Computed values

* Pu3AgK4S8 (space group C2/m, No. 12): r2SCAN+rVV10 calculated band gap 0.00 eV
* NpHBr6 (space group C2/m, No. 12): HSE06 hybrid DFT calculated band gap 1.71 eV
* HfLi2Rb2Se4 (space group C2/m, No. 12): r2SCAN+rVV10 calculated band gap 1.39 eV
* Sr3Si2P4 (space group C2/c): HSE06 hybrid DFT calculated band gap 1.56 eV